Calculated properties

According to r²SCAN, HfScAs (#129) has a single-crystal elastic constant C33 of 218.8 GPa, a single-crystal elastic constant C44 of 61.28 GPa, a Poisson's ratio (Hill) of 0.276, a longitudinal acoustic velocity (polycrystalline average) of 4.726 km/s, a polycrystalline transverse sound velocity of 2.628 km/s and a Debye temperature (elastic) of 321.7 K.

At the SevenNet-l3i5 (machine-learned potential) level, Lu5Se4S (#139) shows a V/N of 21.8 Å³ per atom.